Simulation summary

gas-phase reaction Al(CH3)Br2 → AlBr2 + CH3 by rev-vdW-DF2//PBE0-D3(BJ) (remark: not checked against measurements) → enthalpy of reaction at 298 K 322.3 kJ mol⁻¹
a-In–Ga–Zn–O with cation ratio In:Ga:Zn = 2:3:1, O atom (bonded to 3 In and 1 Ga; 3.01 Å from the defect) at an O vacancy holding two H (charge +2; as one H on metal and a hydroxyl; the missing O was bonded to 1 In and 2 Ga; nearest metals Ga at 2.0 Å, In at 2.0 Å, Ga at 2.5 Å, Zn at 3.5 Å and Ga at 3.5 Å) by r2SCAN (remark: such values missed their lab check; a learned potential made the glass) → ¹⁷O C_Q 2.11 MHz, quadrupole asymmetry parameter η 0.75
gas-phase reaction NH3 + Si(OCH3)(OSiH3)3 → CH3OH + Si(NH2)(OSiH3)3, second reactant: a molecular model of a methoxy group; surface modeled: silica by PW6B95-D3(BJ)//ωB97X-D3(BJ) (remark: not checked against measurements) → activation enthalpy at 298 K relative to the separated reactants on the singlet surface 118.0 kJ mol⁻¹
β-Si3N4(0001) with 6.0 NH2 and 6.0 NH per nm², band of the Si-H stretch of SiH3 bonded to N (2 modes per cell) at the reacting site after the step N-H* + SiH3(NiPr2) → N-SiH3* + HNiPr2, 1.5 nm² cell by rev-vdW-DF2 (remark: the product may have lower forms) → average length of the bonds undergoing the stretching vibration 1.499 angstrom
wurtzite AlN containing 25 at.% erbium relative to total cations, 0 GPa, Al36Er12N48 quasirandom supercell, single configuration, one polar domain by PBEsol (remark: not checked against measurements) → C11 278 GPa, C12 133 GPa, C13 120 GPa, C33 242 GPa, C44 84 GPa
LiF(100), reaction Li* + F* + HNMe2(g) → Li vacancy + Li(NMe2)(g) + HF(g) at a top Li atom (originally bonded to 5 F), A = 1.18 nm² per surface cell by r²SCAN+rVV10 (remark: this method missed its lab check on which materials etch) → overall reaction energy per atom removed 5.89 eV
densified amorphous SiO2, reaction Si-O + H2O → Si-OH + H-O of one molecule with one Si-O bond, at one 1.64 Å bond picked for a low product, with the attacked Si bonded to 4 O, and the leaving O to 2 Si at an angle of 123° to the bond by r²SCAN+rVV10 (remark: this method missed its lab check on reaction energies; the glass is a bond-switching model) → reaction free energy (25 °C, 1 bar of each gas) -0.35 eV, reaction free energy (400 °C, 1 bar of each gas) 0.25 eV, reaction free energy (900 °C, 1 bar of each gas) 1.01 eV
orthorhombic Hf0.5Zr0.5O2 between W(001) electrodes with 6.0 more O per nm², W atom (bonded to 4 O at 1.95 to 2.09 Å and 3 W at 2.67 to 3.29 Å; bonded to the added O; in the electrode's outer plane that the polarization points away from) at interstitial O (in the electrode's outer plane that the polarization points away from) in a stack by LAK ΔSCF on r²SCAN geometries (remark: atoms' shifts narrowly missed their lab check; one small model of the interface; the stack has a lower, rebuilt form) → ΔBE (W 4f, same atom, with defect minus without) 0.85 eV
a-In–Ga–Zn–O with cation ratio In:Ga:Zn = 2:1:2, O atom (neighbours Ga at 1.81 Å (which has 4 O), In at 2.01 Å (4 O), Zn at 2.02 Å (4 O); 1.88 Å from the defect) at an O vacancy (charge +2; the missing O was bonded to 2 In, 1 Ga and 1 Zn; nearest metals Ga at 2.1 Å, Zn at 2.4 Å, In at 2.4 Å, In at 2.6 Å and Ga at 3.2 Å) by LAK on r²SCAN geometries (remark: such values missed their lab check; a learned potential made the glass) → ¹⁷O C_Q 4.83 MHz, quadrupole asymmetry parameter η 0.26
the gas-phase dissociative electron attachment e⁻ + InMe2(NiPr2) → InMe2 + NiPr2⁻ by r²SCAN-D4//ωB97X-D3(BJ) (remark: not checked against measurements) → 0 K thermochemical limit for the reaction 1.72 eV
the reaction CCC* → C2* + C* on Al-terminated RuAl(100) by harmonic transition-state theory on rev-vdW-DF2 (remark: this method missed its lab check on barriers) → base-10 logarithm of the forward reaction rate constant in s⁻¹ at 200 °C -0.7, base-10 logarithm of the forward reaction rate constant in s⁻¹ at 300 °C 1.7, base-10 logarithm of the forward reaction rate constant in s⁻¹ at 400 °C 3.4, 300 °C reverse rate constant per site at unit coverages, log10(k/s⁻¹) 1.9
HfO2 in the polar orthorhombic Pca2_1 phase, (101) film at -3% in-plane biaxial strain, single-domain switching, cross-plane oxygen motion through Pbcm by r²SCAN+rVV10 → volume per cation site at the transition state 31.42 Å³, calculated band-gap energy (at the transition state) 4.99 eV
surface reaction RuH(PF3)4_ads → Ru(PF3)4_ads + H_ads on single-crystal Ru(0001) by r²SCAN+rVV10//rev-vdW-DF2 (remark: this method puts whole depositions too far uphill; a bond is so stretched that an adsorbate may be little more than its pieces) → ΔE of reaction with adsorbates at infinite separation -0.32 eV
CN* dissociation to C* and N* on NbSi2(10-12) terminated by Si by RPBE//rev-vdW-DF2 (remark: the surface itself rearranges; a much lower path may exist) → intrinsic activation energy of the surface step, from the adsorbed reactant 1.59 eV
reaction SiN(CH3)2* + H* → HN(CH3)2* + Si* on Si-terminated hexagonal MoSi2(10-11) by optB88-vdW//rev-vdW-DF2 (remark: not checked against measurements) → ΔE of reaction with adsorbates at infinite separation 0.30 eV
NHNH adsorbed on the Ir (111) facet by rev-vdW-DF2 → adsorption-induced change in zero-point energy 0.09 eV, adsorbate net charge from Bader charge analysis -0.17 e, ΔΦ_ads at an area of 1.03 nm² per adsorbate -1.18 eV, maximum harmonic vibrational wavenumber of the adsorbate 3341 cm^-1
wurtzite cadmium(II) sulfide, Ti_i by r²SCAN+rVV10 with HSE06 band edges (remark: a lower state may be missing; less sure for a partly filled d or f shell; an unsure finite-size correction) → (+2/+3) triple donor level above the valence band 0.75 eV, (+2/+3) triple donor level below the conduction band 1.48 eV
perovskite SrTiO3, (111) film at -0.5% biaxial strain, space group P-1, pseudocubic axes a ≤ b ≤ c, single domain at 0 K and fixed strain by LDA (remark: the same calculation in r2SCAN+rVV10 missed its lab check; functionals disagree over twofold along one direction; functionals disagree on whether it's polar; omits the quantum motion that keeps real SrTiO3 non-polar) → average static dielectric constant 420, static dielectric constant εs normal to the film plane 408, total (electronic + ionic) dielectric constant along a 462, b-axis static k value 467, c-axis static dielectric constant 330
amorphous In-Zn oxide (In:Zn = 1:5), O atom (neighbours Zn at 1.95 Å (which has 4 O), Zn at 1.98 Å (4 O), Zn at 2.03 Å (4 O), Zn at 2.06 Å (4 O); H at 2.18 Å; 2.18 Å from the defect) at interstitial H (charge 0; as H on metal; nearest metals Zn at 1.7 Å, Zn at 1.7 Å, Zn at 2.6 Å, Zn at 2.8 Å and Zn at 2.9 Å) by HSE06 on r²SCAN geometries (remark: a learned potential made the glass; this form is never the stable one in HSE06) → isotropic ¹⁷O hyperfine constant a_iso -43.0 MHz, ¹⁷O hyperfine principal value (smallest in magnitude) -20.3 MHz, intermediate-magnitude ¹⁷O A-tensor principal component -20.7 MHz, largest-magnitude principal component of the oxygen-17 hyperfine interaction -88.1 MHz
a-InGaZnO4 model prepared by cooling at 3 K/ps, O atom (bonded to 1 In, 1 Ga and 1 Zn; 3.21 Å from the defect) at an O vacancy (charge 0; the missing O was bonded to 1 Ga and 2 Zn; nearest metals Zn at 1.5 Å, Ga at 1.7 Å, Zn at 1.9 Å, Zn at 3.2 Å and Zn at 3.5 Å) by HSE06 on r²SCAN geometries (remark: such values missed their lab check; a learned potential made the glass) → ¹⁷O C_Q 4.83 MHz
perovskite-type PbZrO3, space group R3c, zero stress, pseudocubic axes with a ≤ b ≤ c by PBEsol on r²SCAN+rVV10 geometries (remark: not checked against measurements) → mean Born effective charge Z*aa of Pb 3.48 e, avg. Pb Born effective charge (BEC, bb component) 3.48 e, mean cc component of the Born effective charge tensor of Pb 3.47 e, mean Born effective charge Z*aa of Zr 5.80 e, avg. Zr Born effective charge (BEC, bb component) 5.80 e, mean cc component of the Born effective charge tensor of Zr 5.80 e
gas-phase dissociation Hf(CH2SiMe3)Cl3 → Hf(CH2SiMe3)Cl2 + Cl by PBE0-D3(BJ)//ωB97X-D3(BJ) (remark: not checked against measurements) → 0 K bond dissociation energy 5.35 eV
vertical heterostructure of one SnSe2 monolayer on one polar α-In2Se3-type Ga2Se3 monolayer, 1×1/1×1 interface, polar sheet strained to commensurability, its P toward SnSe2, contact on its CN = 4 side by r²SCAN+rVV10 (remark: not checked against measurements; rough, as the gap is nearly or fully closed) → energy per unit area required to separate the layers 15.81 meV/Å², van der Waals gap (distance between facing atomic planes) 3.190 angstrom, 2D electron density gained by SnSe2 from the polar layer 2.84 ×10¹² cm⁻²
EtNH2 adsorbed on Si(100)-(2×1), with one H on each dimer atom, intact molecule, surface coverage 0.85 nm^-2 by r²SCAN+rVV10 → slab deformation energy 0.02 eV, deformation energy of the adsorbate 0.00 eV, adsorbate-surface interaction energy relative to the deformed fragments -0.34 eV, nonlocal correlation contribution to the adsorption energy (dispersion) -0.20 eV
cleavage of the Si–N bond of the silicon nitride cluster model Si(NH2)2F-NHSiH3 by H3PO4 in aqueous solution, 3 extra explicit H2O, [etchant] = 1 M, associative pathway by ωB97M-V/C-PCM//B3LYP-D4 (remark: this method missed its lab check; probably overstates the barrier, as another protonated group would leave first; ωB97M-V's Si-N barriers are far below those from measured etch rates) → maximum Gibbs energy rise from the reactants or any minimum to a later transition state at 25 °C 31.9 kJ mol⁻¹, log10 of the Eyring rate constant per bond (s⁻¹) at 25 °C and 1 M etchant 7.2
breakdown of Mo(C2H4)Cl3 already adsorbed on molybdenum (110) into MoCl3* and C2H4* by rev-vdW-DF2 (remark: this method missed its lab check; further bonds break past the saddle) → intrinsic activation energy of the surface step, from the adsorbed reactant 0.61 eV
adsorbed O atom on Al3Ta(110) with Al termination, 1.4 O/nm², most stable site by rev-vdW-DF2 (remark: this method missed its lab check on pure metals) → adsorption energy of O relative to H2O(g) − H2(g) (negative = exothermic) -1.63 eV
Ru(0001)/a-SiO2/Ru(0001) stack with 1.1 extra O atoms per nm², F on O's site (2.4 Å into the amorphous SiO2 from the electrode's outer plane; nearest its centre are F at 0.0 Å, Si at 1.6 Å and Ru at 2.4 Å) in a stack by PBEsol on r²SCAN geometries (remark: atoms' shifts narrowly missed their lab check; one small model of the interface) → defect-induced initial-state Ru 3d CLS of a single atom at 3.7 Å from the centre of the defect -0.02 eV, mean defect-induced chemical shift of the ruthenium 3d binding energy (initial state, 2 atoms at 3.8 Å from the defect centre) -0.03 eV, defect-induced initial-state Si 2p CLS of a single atom at 3.8 Å from the centre of the defect 0.24 eV, defect-induced initial-state O 1s CLS of a single atom at 4.0 Å from the centre of the defect 0.17 eV, defect-induced initial-state Si 2p CLS of a single atom at 4.1 Å from the centre of the defect 0.23 eV, defect-induced initial-state O 1s CLS of a single atom at 4.2 Å from the centre of the defect 0.21 eV
clean (110) surface of tungsten, reaction MoCl5 → MoCl4* + Cl* at a full inhibitor layer of 1,3-diisopropylimidazol-2-ylidene (bound by IiPr → C9H15N2* + ½ H2; 1.3 per nm²), less one molecule per cell,, at a gas pressure of 10 Pa, in a 1.48 nm² simulation cell by transition-state theory on rev-vdW-DF2//r²SCAN+rVV10 (remark: not checked against measurements; from a constrained structure, not a true saddle; with estimated vibrations) → log10 of the site-normalised net rate (s⁻¹) at 250 °C, parallel reactions not considered 4.1, log10 of the site-normalised net rate (s⁻¹) at 400 °C, parallel reactions not considered 4.1, log10 of the site-normalised net rate (s⁻¹) at 550 °C, parallel reactions not considered 4.0
gaseous C10H32Si6 (SMILES C[SiH]1[Si](C)(C)[Si](C)(C)[SiH](C)[Si](C)(C)[Si]1(C)C), from the crystal with space group P21/c, 2 formula units per primitive cell by rev-vdW-DF2 → dipole moment magnitude 0.00 D, harmonic frequency of the softest vibrational mode 21 cm^-1, mean r(Si–C) 1.901 angstrom, mean Si-Si bond length 2.353 Å
Ti-for-Ta substitution in amorphous TaN, mean value over the sites sampled by r2SCAN (remark: a learned potential made the glass) → net atomic charge of Ti from Bader analysis 1.64 e, V_Bader(Ti) 9.0 Å³, magnetic moment per Ti atom 0.0 Bohr magnetons, nearest-neighbour distance from Ti 2.02 angstrom
cuprite dicopper oxide, Ti_i by r²SCAN with HSE06 band edges (remark: a lower state may be missing; a charge may not be stable; a further charge may be stable) → maximum stable charge state 3 e